First-principles data

When the (101) surface of Sc5Co4Cu in P4/mmm (12.0 Å film) is calculated with HSE06, the computed band gap is 0.00 eV.

We ran r2SCAN on a Cu2SiSe3(100) slab in Cmc21 (11.5 Å thick) and found that its computed band gap is 1.28 eV.

We ran TM on the Ba-Au-In-Sn compound BaAu2InSn in I-4m2 and found that its computed band gap is 0.00 eV.

We ran PBEsol+SOC on the (110) face of Sr2Ru3O8 (strontium ruthenium oxide) in C2/m (5.4 Å thick) and found that its computed band gap is 0.00 eV.

When a (001) slab of ScGe (scandium germanide) (about 10 Å thick, with lutetium in place of the outermost scandium) is calculated with LDA, the computed band gap is 0.00 eV.

When the (100) face of SrCaTe4 (strontium calcium telluride) in P4/nbm (10.3 Å thick) is calculated with N12, the computed band gap is 0.96 eV.

When the (11-20) surface of Sc2BiS in R-3m (5.7 Å film) is calculated with HSE06, the computed band gap is 0.00 eV.

We ran TM on a BaHgAsF(100) slab in P4/nmm (4.4 Å thick) and found that its computed band gap is 0.66 eV.

We ran HSE03 on the (0001) face of Ca-Mg-Cu compound CaMg3Cu3 in P63/m (6.3 Å thick) and found that its computed band gap is 0.00 eV.

We ran rev-vdW-DF2 on InAlS2Se in Cmc21 and found that its computed band gap is 1.38 eV.

We ran HISS on the (11-20) surface of Au5In2Sb2 in P-3m1 (6.1 Å film) and found that its computed band gap is 0.00 eV.

We ran TM on the (10-11) face of Au-Sn compound Au2Sn3 in R-3c (11.7 Å thick) and found that its computed band gap is 0.00 eV.

We ran PBEsol on LiMgH3 in R-3 and found that its computed band gap is 3.66 eV.

When the (101) surface of CaScAu4 in P4/mmm (13.3 Å film) is calculated with TM, the computed band gap is 0.00 eV.

We ran HSE06 on a SnGeO4(001) slab in Pmmm (9.8 Å thick) and found that its computed band gap is 2.61 eV.

When the (100) face of BeZnS2 (beryllium zinc sulfide) in Pna21 (12.4 Å thick) is calculated with SCAN+rVV10, the computed band gap is 3.62 eV.

When the (110) face of Pt-Pd-Zn compound Pt4Pd4Zn in I4/mmm (11.6 Å thick) is calculated with vdW-DF2, the computed band gap is 0.00 eV.

We ran r²SCAN+SOC on the (001) face of Ra2PdO3 (radium palladium oxide) in Immm (6.7 Å thick) and found that its computed band gap is 0.28 eV.

We ran HSE06 on a (110) slab of Pt-Pd-Cu compound PtPdCu2 (approximately 8 Å thick) and found that its computed band gap is 0.00 eV.

We ran HSE06 on the (110) face of Mg-Y-Ir compound MgY3Ir2 in P4/mmm (9.8 Å thick) and found that its computed band gap is 0.00 eV.

When a (001) slab of CsBH4 (~14 Å thick, indexed on the ordered crystal's axes, outermost H replaced by Br) is calculated with HISS, the computed band gap is 0.00 eV.

When bulk InPO4 (orthorhombic, Cmcm) is measured, the band gap is 4.5 eV. We ran HSE06 on an InPO4(100) slab in I-4 (7.8 Å thick) and found that its computed band gap is 5.18 eV.

When the (010) face of Ti2NiAs (titanium nickel arsenide) in P21/m (5.4 Å thick) is calculated with SG4, the computed band gap is 0.00 eV.

When SnAt2 in C2/m is calculated with r2SCAN, the computed band gap is 1.29 eV.